Simulation summary

At the r2SCAN meta-GGA level, Y2SiO4(CO3) (P-1) (T = 600 K) shows a phonon thermal conductivity (κph) of 2.5 W/(m·K), a lattice thermal conductivity κl in the absence of isotopic disorder of 2.5 W/(m·K), a lattice thermal conductivity κL for 100 nm grains of 2.2 W/(m·K), a lattice contribution to the thermal diffusivity of 0.81 mm²/s, an isochoric heat capacity per unit volume of 3.12 MJ/(m³ K) and a heat-capacity-weighted phonon–phonon linewidth in per cent of frequency of 3.2. According to r2SCAN+rVV10, Sn2SeS (P2_1/m) (T = 300 K) has a phonon thermal conductivity (κph) of 1.7 W/(m·K), a lattice thermal conductivity κl in the absence of isotopic disorder of 1.8 W/(m·K), a lattice thermal conductivity κL for 100 nm grains of 1.4 W/(m·K), a lattice contribution to the thermal diffusivity of 1.1 mm²/s, an isochoric heat capacity per unit volume of 1.54 MJ/(m³ K) and a heat-capacity-weighted phonon–phonon linewidth in per cent of frequency of 2.1.